Simulation summary

## amorphous InGaZnO4, O atom (bonded to 1 In, 1 Ga and 1 Zn; 3.17 Å from the defect) at interstitial H (charge +1; as a hydroxyl; nearest metals Ga at 2.5 Å, Zn at 2.5 Å, Zn at 2.5 Å, Zn at 2.6 Å and Ga at 3.0 Å)
HSE06 on r²SCAN geometries results
remark: such values missed their lab check; a learned potential made the glass
¹⁷O quadrupole coupling C_Q (eQV_zz/h): 4.05 MHz